DFT results

According to optB88-vdW//rev-vdW-DF2, the reaction Ti(N(CH3)2)2Cl2* → Ti(N(CH3)2)2Cl* + Cl* on Si-terminated C54-TiSi2(111) precovered with 8.8 Si per nm² (1.36 nm² cell) (remark: the same calculation in rev-vdW-DF2 missed its lab check on clean surfaces' barriers; DFT didn't follow the whole path) has an intrinsic activation energy of the surface step, from the adsorbed reactant of 0.50 eV and an apparent activation energy relative to the gas-phase reactant of -0.46 eV. According to optB88-vdW//rev-vdW-DF2, Cu(acac)2* → Cu(acac)* + acac* on CH3CH(CH2)CH3-modified Al-terminated θ-CuAl2(001) (CH3CH(CH2)CH3 coverage 1.6 nm⁻²) (1.83 nm² cell, acac: acetylacetonate) (remark: the same calculation in rev-vdW-DF2 missed its lab check on clean surfaces' barriers; the surface itself rearranges; a bond is so stretched that an adsorbate may be little more than its pieces; the layer rearranges into a lower form than its reference; an adsorbed state may be short-lived; it may split as it lands; counts from the reactant's rearranged layer) has an intrinsic activation energy of the surface step, from the adsorbed reactant of 0.04 eV. At the optB88-vdW//rev-vdW-DF2 level, HCOOH* dissociation to CHOH* and O* on Ru(0001) with 1.9 preadsorbed methylcyclopentadienyl groups per nm² (1.59 nm² cell) (remark: the same calculation in rev-vdW-DF2 missed its lab check on clean surfaces' barriers) shows an intrinsic activation energy of the surface step, from the adsorbed reactant of 0.75 eV. According to RPBE//rev-vdW-DF2, the reaction Ir(hfac)(CO)2* → Ir(hfac)(CO)* + CO* on Ir(211) precovered with 7.7 NH per nm² (1.82 nm² cell, hfac: hexafluoroacetylacetonate) (remark: an adsorbed state may be short-lived; it may split as it lands; the reactant is unbound in this method, so this means little; the top lies below the separated reactants or products) has an intrinsic activation energy of the surface step, from the adsorbed reactant of -0.21 eV. At the RPBE//rev-vdW-DF2 level, dissociation of adsorbed Si2H6 into SiH3SiH2* and H* on Si-terminated CoSi2(111) bearing 0.7 ⁱPr-DAD per nm² (1.49 nm² cell, iPr-dad: 1,4-diisopropyl-1,4-diazabutadiene) (remark: the reactant is unbound in this method, so this means little) shows an intrinsic activation energy of the surface step, from the adsorbed reactant of 0.61 eV. According to RPBE//rev-vdW-DF2, the decomposition of surface-bound SiH2I2 to surface-bound SiH2I and iodine adatom on Mo(111) (remark: it probably has a faster way to split; the saddle is mainly another motion than the bond's breaking; a reactant or product has no intact minimum; further bonds break past the saddle) has an intrinsic activation energy of the surface step, from the adsorbed reactant of 0.03 eV and an apparent activation energy relative to the gas-phase reactant of -0.17 eV. According to r2SCAN+rVV10//rev-vdW-DF2, the loss of one H atom from adsorbed Rh(CH2CHCH2)3 to the Rh(111) surface, leaving Rh(CH2CHCH2)2(CH2CHCH)* and H*, at a CH2CHCH2 precoverage of 1.9 per nm² (1.57 nm² cell) (remark: the same calculation in rev-vdW-DF2 missed its lab check on clean surfaces' barriers; the barrier may be far too high, as the path may not begin at the reactant's lowest pose; the slab's lower magnetic state isn't used) has an intrinsic activation energy of the surface step, from the adsorbed reactant of 1.11 eV. At the rev-vdW-DF2 level, AlH(CH3)(a) → Al(CH3)(a) + H(a) on the Al-terminated (100) face of NiAl (remark: this method missed its lab check) shows an intrinsic activation energy of the surface step, from the adsorbed reactant of 0.37 eV. At the RPBE//rev-vdW-DF2 level, the elementary step RuCl2(CO)* → RuCl2* + CO* on RuAl(110) with mixed Al/Ru termination (remark: the saddle has no imaginary mode on a rigid slab; the saddle is mainly another motion than the bond's breaking) shows an intrinsic activation energy of the surface step, from the adsorbed reactant of 0.23 eV.